- hydroxylated β-Ga<sub>2</sub>O<sub>3</sub>(010) surface (5.8 terminal OH nm⁻², 5.8 bridging OH nm⁻²), reaction O-H* + Ti(NMe2)4 → O-Ti(NMe2)3* + HNMe2 (first ligand exchange), lateral cell area of 1.37 nm²: r2SCAN+rVV10 (remark: this method missed its lab check on barriers; a lower path may exist) ΔE‡ (from the adsorbed state) 0.07 eV, apparent activation energy (TS relative to the separated reactants) -1.10 eV, reverse barrier height with respect to the products in their adsorbed state 0.78 eV, overall reaction barrier, maximum energy rise from any state to a subsequent state, including product desorption 0.49 eV
- (0001)-oriented wurtzite ZnO between short-circuited oxygen-terminated IrO<sub>2</sub>(101) electrodes, 8 cation planes thick, rutile IrO2 strained to fit the film, abrupt single-domain model: r2SCAN+rVV10 (remark: not checked against measurements; a band edge is near the Fermi level in r2SCAN+rVV10, so carriers may spill into the film) zero-field OOP polarization of the mid-film geometry (layered-hexagonal ref.) 82.4 μC cm⁻²
- gas-phase dissociative ionization e⁻ + WO2(NEt2)2 → WO(NEt2)2 + O⁺ + 2 e⁻: r2SCAN-D4//ωB97X-D3(BJ) (remark: not checked against measurements) thermochemical reaction threshold ΔE(0 K) 21.16 eV
- [Ir(C<sub>3</sub>H<sub>2</sub>O<sub>4</sub>)(H<sub>2</sub>O)<sub>4</sub>]+ in aqueous media, octahedral, singlet, ligand bound by 2 carboxyl O; ligand, in any protonation state: malonate: B3LYP-D4/C-PCM with no outer waters Ir-O(carboxy) bond length 2.011 angstrom, shortest iridium–water bond length 2.066 angstrom, max. iridium–water bond length r(Ir–O<sub>w</sub>) 2.098 angstrom
- AlAs:Sn (F-43m, [Sn] = 1.4×10²¹ cm⁻³, 6.25% of the Al sublattice), neutral dopants in a periodic supercell, undoped r2SCAN lattice parameters, without SOC: LAK on r2SCAN geometries (remark: not checked against measurements; its carriers are neither clearly free nor bound) CBM weight on Sn 8.9 %, minority-spin CBM minus majority-spin CBM 0.032 eV
- monoclinic HfO<sub>2</sub>(-111), starting from the bare surface, with 2 F put in place of O at 10.7 per nm², recoil ejection of HfF5 from the surface, whole-group outward normal kick of HfF<sub>5</sub> (shared ligands counted), surface bonds 2 Hf-F + 3 F-Hf, Hf depth 1.89 Å below the highest atom, 1.31 nm² cell at 0 K: DFT-r2SCAN average Hf-F bond length to the surface before the kick 2.22 angstrom, average F-Hf bond length to the surface before the kick 2.06 angstrom, mean Hf–F bond distance within the group prior to the kick 2.03 angstrom, net Bader charge on the group before the kick -0.73 e, initial Bader charge of the Hf recoil atom 2.79 e, avg. Bader charge (bonded F neighbors, pre-kick) -0.76 e
- the reaction Ni(PF3)2* → Ni(PF3)* + PF3* on Al-terminated NiAl(100): RPBE//rev-vdW-DF2 (remark: the barrier may be far too high, as the top wasn't joined to the reactant; no saddle, as the path falls straight to the products) proposed-path barrier height above the adsorbed initial state 0.54 eV
- a bilayer of GaSe-type GaInSe2 (Se-Ga-In-Se from the bottom) on SnSe2 in AbC BaaB stacking, sites lettered from the bottom, anions in capitals, strained to a common lattice: rev-vdW-DF2 (remark: not checked against measurements; sensitive to the choice of valence shells) energy relative to AbC AccA stacking 4.14 meV per unit cell, interlayer spacing d (between the facing atomic planes) 3.066 angstrom
- amorphous-phase GeS<sub>2</sub>, reaction Ge-S + H2S → Ge-SH + H-S of one molecule with one Ge-S bond, for one 2.14 Å Ge–S bond chosen for its low-energy transition state, attacked Ge coordinated by 3 S, leaving S by 2 Ge, Ge–S–Ge angle 100°: r2SCAN+rVV10 (remark: not checked against measurements; a learned potential made the glass) pre-reactive complex energy relative to the separated reactants (free molecule and empty glass) -1.12 eV
- hafnon (hafnium orthosilicate), manganese at an interstitial site: DFT-HSE06 (remark: a lower state may be missing; less sure for a partly filled d or f shell; the host's gap may be too narrow; this method missed its lab check) (4+/3+) defect level above the top of the valence band 0.64 eV, (4+/3+) defect level below the bottom of the conduction band 6.61 eV, (3+/2+) defect level above the top of the valence band 1.85 eV, (3+/2+) defect level below the bottom of the conduction band 5.39 eV, (2+/1+) defect level above the top of the valence band 4.37 eV, (2+/1+) defect level below the bottom of the conduction band 2.88 eV
- near-interface H interstitial in the o-Hf<sub>0.5</sub>Zr<sub>0.5</sub>O<sub>2</sub>(100)/a-SiO<sub>2</sub> stack, 6.2 Å into orthorhombic Hf<sub>0.5</sub>Zr<sub>0.5</sub>O<sub>2</sub> from interface 2, bonded to 1 O in charge state +1 and to 1 Hf + 1 Zr in charge state -1: HISS (remark: one site in one model; its depth differs with its charge; the same calculation in HSE06 missed its lab check) thermodynamic transition level (+1/-1) with respect to the valence band maximum of orthorhombic Hf<sub>0.5</sub>Zr<sub>0.5</sub>O<sub>2</sub> 4.56 eV
- HCl* → Cl* + H* step on Si-terminated Mo<sub>3</sub>Si(110) carrying a preadsorbed chlorine density of 8.9 per nm², lateral cell area: 1.35 nm²: RPBE//rev-vdW-DF2 (remark: the layer rearranges into a higher form than its reference, and a lower one may exist; the clean surface's value is doubtful) difference in gas-referenced transition-state energy between the covered and clean surfaces (covered − clean) 1.83 eV
- wurtzite GaN with In on 16.7% of the cation sites, (0001) film at +1% biaxial strain, one quasi-random Ga40In8N48 cell, lowest unconstrained path found for polarization reversal in 48 formula units: DFT (LDA) (remark: not checked against measurements) ferroelectric switching energy barrier 113.3 meV per formula unit
- amorphous In-Ga-Zn-O (In:Ga:Zn = 3:2:1), O atom (bonded to 1 In, 2 Ga and 1 Zn; 3.29 Å from the defect) at an O vacancy holding one H (charge +1; as H on metal; the missing O was bonded to 2 In, 1 Ga and 1 Zn; nearest metals In at 2.0 Å, In at 2.1 Å, Ga at 2.7 Å, Zn at 2.9 Å and Zn at 3.0 Å): DFT-r2SCAN (remark: such values missed their lab check; a learned potential made the glass) ¹⁷O quadrupolar coupling constant C_Q 1.78 MHz, asymmetry parameter η of the electric field gradient tensor 0.33
- α-aluminum oxide (space group R-3c), complex of a calcium-on-aluminum substitution and a zirconium-on-aluminum substitution, charge +1, spin 1/2, about C1 symmetry, nucleus: O with 4 Al at 1.86 to 1.98 Å, 2.61 Å from the atom with the most spin: DFT-HSE06 p contribution to the site's PAW-sphere spin magnetisation 0.020 electrons
- SiI<sub>3</sub>OC(CH<sub>3</sub>)(CHC(CH<sub>3</sub>)(O))(ads) → acac(ads) + SiI<sub>3</sub>(ads) on NiSi(010) with Ni/Si termination (axes b < a < c), acac: acetylacetonate: harmonic transition-state theory on optB88-vdW//rev-vdW-DF2 (remark: the same calculation in rev-vdW-DF2 missed its lab check on barriers; an adsorbate has partly split; it probably has a faster way to split; only an estimate, as no saddle converged) base-10 logarithm of the per-site reverse rate constant in s⁻¹ at 300 °C and unit coverages -1.7
- N dangling bond backed by two Si, with the N replaced by O, near the interface of Si<sub>3</sub>N<sub>4</sub> on polar GaN, 2.5 Å into amorphous Si<sub>3</sub>N<sub>4</sub> from interface 2 (N face, (000-1), of GaN): DFT-HSE06 (remark: one site in one model) integrated spin density in charge state -1 1 μ_B, length of the shortest bond formed by the O atom, with Si, charge state -1 1.637 angstrom, net atomic charge on the O atom from IAO population analysis, charge state -1 -0.93 e, Hirshfeld spin moment of the Si atom carrying the most spin, charge state -1 0.58 μ_B
- NH<sub>4</sub>⁺-assisted cleavage by F⁻ of the Si–N bond in a Si(CH<sub>3</sub>)(NH<sub>2</sub>)<sub>2</sub>-NHSiH<sub>3</sub> cluster representing SiCN in water, explicit solvation by 3 extra waters, 1 molar etchant in preassociated form, associative channel, distinct from the lowest channel identified: LC-ωPBE-D3(BJ)/SMD//B3LYP-D4 (remark: this method missed its lab check; ωB97M-V's Si-N barriers are far below those from measured etch rates) largest free energy barrier at 25 °C measured from the reactants or any preceding minimum 78.0 kJ/mol
- adsorbate-free 4H-SiC(11-20) surface, Cl atom (in ClH2Si; bonded to Si, and to Si of the surface) of reacted SiH2Cl2 (split into ClH2Si (on C and Si) and Cl (on Si)), at a coverage of 0.93/nm²: PBEsol ΔSCF on r2SCAN+rVV10 geometries (remark: not checked against measurements; other products may be lower) E<sub>B</sub>(Cl 2p3/2) − E<sub>B</sub>(Cl 2p3/2, Cl bonded to Si in SiH<sub>2</sub>Cl<sub>2</sub> gas) -0.48 eV
- reactant complex of the gas-phase abstraction Ru(CH3)Cp(CO)2 + Cl → Ru(CH2)Cp(CO)2 + HCl, total electron spin 1/2: PBE0-D3(BJ)//ωB97X-D3(BJ) (remark: not checked against measurements) relative enthalpy ΔH at 298 K (isolated reactants taken as zero) -83.4 kJ/mol
- β-silicon nitride, complex of a germanium-on-silicon substitution and a germanium-on-silicon substitution, charge -1, spin 1/2, about C1 symmetry, nucleus: Si with 4 N at 1.65 to 1.74 Å, 3.02 Å from the atom with the most spin: PBEsol on HSE06 geometries (remark: this charge is never the stable one; the isotropic part lacks core polarization) ²⁹Si a<sub>iso</sub> -43.8 MHz, ²⁹Si dipolar hyperfine coupling T (A∥ = a<sub>iso</sub> + 2T) -4.30 MHz
- gallium(III) nitride, complex of a boron-on-gallium substitution and an indium-on-gallium substitution, charge +1, spin 1/2, about C1 symmetry, nucleus: Ga with 4 N at 1.91 to 1.93 Å, 1.93 Å from the atom with the most spin: DFT-HSE06 (remark: the isotropic part lacks core polarization) gallium-69 hyperfine parameter along the principal axis of weakest coupling -95.9 MHz, middle principal value of A(⁶⁹Ga) by magnitude -96.8 MHz, largest-magnitude principal value of the ⁶⁹Ga hyperfine tensor -98.5 MHz
- amorphous InGaZnO<sub>4</sub> with 6.9 OH/nm², band of the Al-O stretch of O bonded to Al, Ga and In (mixed with the Ga-O stretch of O bonded to Al, Ga and In; the higher in wavenumber of 2 such; one mode per cell) at the reacting site after the step O-H* + O-AlMe2* → (O)2AlMe* + CH4 (earlier: AlMe3 monomer binds at O-H and loses Me as CH4), A<sub>cell</sub> = 1.2 nm²: r2SCAN+rVV10 (remark: one small patch, and a learned potential made the glass; noisy force constants; the product may have lower forms) Cartesian force constant of the bonded pair projected onto the bond axis 11.7 eV/Å², relative weight of the specified vibration in the band 50 %
- Si(110) surface with all other sites capped by H, band of the antisymmetric Ge-H stretch of GeH3 bonded to Si (2 modes per cell) at the reacting site after the step Ge2H6(g) → GeH3* + GeH3* (at two top atoms that face each other across a trough (bare Si and bare Si)), A<sub>cell</sub> = 1.3 nm²: DFT-PBEsol (remark: the product may have lower forms) average length of the stretching bonds 1.535 angstrom
- cubic zinc(II) selenide (space group F-43m), pure shear stress on the (111) plane in the [1-10] direction: DFT-r2SCAN bond distance r_Zn–Se (bond with the largest elongation, shear strain 0%) 2.454 angstrom, bond distance r_Zn–Se (bond with the largest elongation, shear strain 1.4%) 2.455 angstrom, bond distance r_Zn–Se (bond with the largest elongation, shear strain 3.5%) 2.455 angstrom, bond distance r_Zn–Se (bond with the largest elongation, shear strain 7%) 2.458 angstrom, bond distance r_Zn–Se (bond with the largest elongation, shear strain 10.5%) 2.464 angstrom, bond distance r_Zn–Se (bond with the largest elongation, shear strain 14%) 2.471 angstrom
- Cu-for-Sn substitution in a freestanding 1T-phase SnS<sub>2</sub> monolayer: DFT-HSE06 (remark: a charge is only barely stable; such values missed their lab check) (1-/2-) defect level above the top of the valence band 2.42 eV, (1-/2-) defect level below the bottom of the conduction band 0.11 eV, vacuum-referenced (-1/-2) charge transition level -5.02 eV
- HF<sub>2</sub>⁻ attack on a Si(GeH<sub>3</sub>)(OH)<sub>2</sub>-GeH<sub>3</sub> cluster representing SiGe with Si–Ge bond rupture in aqueous medium, 1 further explicit water, etchant at 1 mol/L, associative path: ωB97M-V/SMD//B3LYP-D4 (remark: this method missed its lab check; with so few waters the separated reactants lie too high, so the etchant seems too reactive) Gibbs free energy change from the separated reactants to the product complex at 25 °C -86.7 kJ/mol
- a-Ga-Zn-O (cation ratio Ga:Zn = 1:1), Ga atom (bonded to 4 O at 1.82 to 1.89 Å) (the lower in coupling of 2 such), no defects, quench #7: HSE06 on r2SCAN geometries (remark: such values missed their lab check; a learned potential made the glass) quadrupole interaction constant C_Q of the ⁷¹Ga nucleus -19.9 MHz
- transition state for the gas-phase silylation reaction PtCl2(CO)2 + SiHCl3 → Pt(SiCl3)Cl(CO)2 + HCl, singlet pathway, elementary step 1 of 2: ωB97X-D3(BJ) modulus of the imaginary frequency ω‡ 173 cm⁻¹, bond length d_Pt–H of the additional bond between the two reacting species 1.76 angstrom, MBO of the extra Pt–H bond between the two reactants 0.26, net Hirshfeld charge on the first reactant moiety 0.03 e
- reaction intermediate of Rh(C<sub>2</sub>H<sub>5</sub>)<sub>2</sub>Cl + Zn(C<sub>2</sub>H<sub>5</sub>)<sub>2</sub> → Rh(C<sub>2</sub>H<sub>5</sub>)<sub>3</sub> + Zn(C<sub>2</sub>H<sub>5</sub>)Cl (ligand exchange, gas phase), singlet spin state, has both the bonds the reaction breaks and those it forms, lies off the path: PW6B95-D3(BJ)//ωB97X-D3(BJ) (remark: not checked against measurements) relative enthalpy ΔH at 298 K (isolated reactants taken as zero) -78.0 kJ/mol
- Hf<sub>0.5</sub>Zr<sub>0.5</sub>O<sub>2</sub> + 3.12 at.% Mg (cation basis), orthorhombic Pbca, antipolar, with 1.56% of O sites empty to balance the dopant charge, epitaxially strained to the (001) plane of the polar phase at +3% biaxial strain, in its own lowest-energy orientation, single Zr<sub>16</sub>Hf<sub>15</sub>MgO<sub>63</sub> SQS: r2SCAN+rVV10 volume/cation 34.29 Å^3, σ<sub>∥</sub> (mean in-plane stress, tensile positive) 10.3 GPa
- cubic zinc sulphide (space group F-43m), Ag interstitial at the S-core 30° Shockley partial dislocation, Burgers vector 1/6⟨112⟩, line along ⟨110⟩, glide plane (111), core structure: glide set, unreconstructed, one defect per 15.2 Å of line: DFT-r2SCAN Ag nearest-neighbour distance at the dislocation core (q = +1) 2.34 angstrom, Löwdin charge on Ag at the dislocation core in charge state +1 0.43 e, distance of the lowest-energy site from the dislocation core centre, charge state +1 0.4 angstrom, excess Voronoi volume of its most stable site in the clean dislocation core, for charge state +1 3.0 %